Calculated properties

non-spin-polarized r2SCAN+rVV10//rev-vdW-DF2 run on CH2N* → HCN* + H* on the (010) surface of NiSi (remark: the same calculation in rev-vdW-DF2 missed its lab check; these minima needn't be the lowest) finished: forward barrier height from the neighboring reactant-side minimum to the saddle point = 0.144 eV, activation energy for the back reaction from the local minimum just after the saddle point = 0.263 eV
non-spin-polarized r2SCAN+rVV10//rev-vdW-DF2 run on step in which adsorbed CHCHCCHCH2CHC and adsorbed O react to give adsorbed CCHCH2CHCCHC and adsorbed OH on Pt(111) (remark: the same calculation in rev-vdW-DF2 missed its lab check; these minima needn't be the lowest) finished: forward barrier height from the neighboring reactant-side minimum to the saddle point = 1.450 eV, activation energy for the back reaction from the local minimum just after the saddle point = 1.286 eV
non-spin-polarized r2SCAN+rVV10//rev-vdW-DF2 run on reaction CH3C(CH2)CH2* → tmm* + H* on HfN(100), tmm: trimethylenemethane (remark: the same calculation in rev-vdW-DF2 missed its lab check; these minima needn't be the lowest) finished: forward barrier height from the neighboring reactant-side minimum to the saddle point = 1.254 eV, activation energy for the back reaction from the local minimum just after the saddle point = 0.353 eV
non-spin-polarized r2SCAN+rVV10//rev-vdW-DF2 run on the reaction Al(CH3)2* + RuF5* → Al(CH3)2F* + RuF4* on RuAl(110) (remark: the same calculation in rev-vdW-DF2 missed its lab check; these minima needn't be the lowest) finished: forward barrier height from the neighboring reactant-side minimum to the saddle point = 0.285 eV, activation energy for the back reaction from the local minimum just after the saddle point = 1.296 eV